| formula | theory | Ta-O bond distance to the departing ligand in the reactant complex [angstrom] | total WMBO to the leaving ligand | relaxed force constant of the cleaved bond, before cleavage [N/m] | net charge on the dissociating ligand in the undissociated reactant from Bader analysis [e] | unrelaxed electronic dissociation energy [kJ/mol] |
|---|---|---|---|---|---|---|
| the gas-phase reaction Ta(OH)5 → Ta(OH)4 + OH | PBE0-D3(BJ) | 1.938 | 0.88 | 301 | -0.63 | 517 |